DFT results

r2SCAN ΔSCF on r2SCAN+rVV10 geometries predicts that a Hf atom (in C8H23HfN4; bonded to 4 N) of reacted Hf(NMe2)4 (split into C8H23HfN4 (on W) and H (on W)) on bare W(110) slab (coverage 0.88 per nm²) (remark: not checked against measurements; other products may be lower; less sure for a transition metal in a compound) has a core-level Hf 4f7/2 binding-energy shift (relative to Hf bonded to 4 N in gaseous Hf(NMe2)4, after adding the adsorbate-free surface's work function) of -0.12 eV, an initial-state part of the Hf 4f7/2 shift (relative to Hf bonded to 4 N in gaseous Hf(NMe2)4, after adding the adsorbate-free surface's work function) of 2.26 eV and a final-state (screening) part of the Hf 4f7/2 shift (relative to Hf bonded to 4 N in gaseous Hf(NMe2)4, after adding the adsorbate-free surface's work function) of -2.38 eV.
PBEsol ΔSCF on r2SCAN+rVV10 geometries predicts that a surface Hf atom (bonded to 6 O, and to I of the adsorbate; 1.6 Å below the adsorbate-free surface's top heavy atom; one of 3 alike) beside intact adsorbed HfI4 on hydroxylated monoclinic HfO2(-111), with 2.3 terminal OH and 2.3 bridging OH per nm² (coverage 0.76 per nm²) (remark: its lab check passed, but had no case like this; at best metastable, as a reacted form is lower; a bond of the surface opens; less sure for a transition metal in a compound) has a hafnium 4f7/2 core-electron binding energy shift (ΔCEBE) from the same level in the substrate of 0.15 eV.
HSE06 ΔSCF on r2SCAN+rVV10 geometries predicts that a Hf atom (in Cl3Hf; bonded to 3 Cl, and to 2 O of the surface) of the adsorbed product of the step O-H* + HfCl4 → O-HfCl3* + HCl on AlN(10-10), with one OH on each top Al and one H on each top N (coverage 1.08 per nm²) (remark: not checked against measurements; the surface is metastable, as it has a lower form; the product may have lower forms; less sure for a transition metal in a compound) has a Hf 4f7/2 binding energy shift relative to Hf bonded to 4 Cl in gas-phase HfCl4 of -2.56 eV.
r2SCAN ΔSCF on r2SCAN+rVV10 geometries predicts that a Hf atom (in Cl3HHfInO2; bonded to O and 3 Cl, and to O of the surface) of the adsorbed product of the step In-O-H* + HfCl4 → In-O-HfCl3* + HCl (earlier: InMe3 binds at O-H and loses Me as CH4, then H2O replaces the grafted group's Me with OH, releasing CH4 (twice)) on SiO2(101) (α-cristobalite, single SiOH: 4.9 nm⁻²) (coverage 0.61 per nm²) (remark: not checked against measurements; the product may have lower forms; less sure for a transition metal in a compound) has a Hf 4f7/2 binding energy shift relative to Hf bonded to 4 Cl in gas-phase HfCl4 of -1.46 eV, a Hf 4f7/2 XPS shift due to initial-state effects, relative to Hf with 4 bonded Cl neighbors in HfCl4 vapor of -0.84 eV and a final-state contribution to the Hf 4f7/2 core-level shift relative to Hf bonded to 4 Cl in gas-phase HfCl4 of -0.62 eV.
PBEsol ΔSCF on r2SCAN+rVV10 geometries gives a Hf atom (in Cl3Hf; bonded to 3 Cl, and to 2 O of the surface) of the adsorbed product of the step HfCl4 → HfCl3* + Cl* on pristine hexagonal La2O3(0001) (coverage 0.83 per nm²) (remark: not checked against measurements; the product may have lower forms; a little less sure, as it converged slowly; less sure for a transition metal in a compound) a Hf 4f7/2 binding energy shift relative to Hf bonded to 4 Cl in gas-phase HfCl4 of -3.43 eV.
HSE06 ΔSCF on r2SCAN+rVV10 geometries gives a Hf atom (bonded to H and 4 Br) of intact adsorbed HfBr4 on H-terminated Si0.5Ge0.5(100)-(2×1) (one H per dimer atom) (coverage 0.82 per nm²) (remark: not checked against measurements; one random arrangement of the alloy; less sure, as electrons probably drifted into a level that the hole pulls down; less sure for a transition metal in a compound) a Hf 4f7/2 binding energy shift relative to Hf bonded to 4 Br in gas-phase HfBr4 of -1.75 eV.
PBEsol ΔSCF on r2SCAN+rVV10 geometries predicts that a Hf atom (bonded to 4 F, and to N of the surface) of intact adsorbed HfF4 on clean TiN(100) surface (coverage 0.86 per nm²) (remark: not checked against measurements; less sure for a transition metal in a compound) has a XPS chemical shift of Hf 4f7/2 vs. Hf bonded to 4 F in HfF4(g) (adsorbate-free surface work function added) of -5.69 eV.
PBEsol ΔSCF on r2SCAN+rVV10 geometries predicts that a Hf atom (in AlCl2H5HfN3; bonded to 3 N, and to 4 N of the surface) of the adsorbed product of the step Hf-N-H* + AlCl3 → Hf-N-AlCl2* + HCl (earlier: HfCl4 binds at N-H and loses Cl as HCl, then NH3 replaces the grafted group's Cl with NH2, releasing HCl (three times)) on NH2/NH-terminated β-Si3N4(0001) with 6.0 NH2 nm⁻² and 6.0 NH nm⁻² (coverage 0.67 per nm²) (remark: not checked against measurements; the product may have lower forms; less sure for a transition metal in a compound) has a Hf 4f7/2 binding energy shift relative to Hf bonded to 4 Cl in gas-phase HfCl4 of -4.87 eV.
HSE06 ΔSCF on r2SCAN+rVV10 geometries gives a Hf atom (in Cl2Hf; bonded to 2 Cl, and to 4 O of the surface) of the adsorbed product of the step O-H* + O-HfCl3* → (O)2HfCl2* + HCl (earlier: HfCl4 binds at O-H and loses Cl as HCl) on hydroxylated (0001) surface of α-Al2O3 with a bridging OH density of 15.3 nm⁻² (coverage 0.73 per nm²) (remark: not checked against measurements; the product may have lower forms; less sure for a transition metal in a compound) a Hf 4f7/2 binding energy shift relative to Hf bonded to 4 Cl in gas-phase HfCl4 of -3.73 eV.
RPBE ΔSCF on r2SCAN+rVV10 geometries predicts that a Hf atom (in Cl3Hf; bonded to 3 Cl, and to Cu of the surface) of the adsorbed product of the step HfCl4 → HfCl3* + Cl* on bare Cu(111) (coverage 1.14 per nm²) (remark: not checked against measurements; the product may have lower forms; less sure for a transition metal in a compound) has a XPS chemical shift of Hf 4f7/2 vs. Hf bonded to 4 Cl in HfCl4(g) (adsorbate-free surface work function added) of -3.35 eV.
PBEsol ΔSCF on r2SCAN+rVV10 geometries gives a Hf atom (bonded to 3 N and 5 C, and to O of the surface) of intact adsorbed HfCp(NMe2)3 on clean amorphous InGaZnO4 (coverage 0.86 per nm²) (remark: not checked against measurements; one small patch, and a learned potential made the glass; less sure for a transition metal in a compound) a Hf 4f7/2 CLS (reference: Hf coordinated to 3 N and 5 C in a free CpHf(NMe2)3 molecule) of 1.29 eV.
HSE06 ΔSCF on r2SCAN+rVV10 geometries predicts that a Hf atom (in Cl3Hf; bonded to 3 Cl, and to 3 O of the surface) of the adsorbed product of the step O-H* + HfCl4 → O-HfCl3* + HCl on hydroxylated m-ZrO2(-111) slab with 4.5 bridge-bonded OH per nm² of surface (coverage 0.75 per nm²) (remark: not checked against measurements; the product may have lower forms; less sure for a transition metal in a compound) has a Hf 4f7/2 binding energy shift relative to Hf bonded to 4 Cl in gas-phase HfCl4 of -2.89 eV.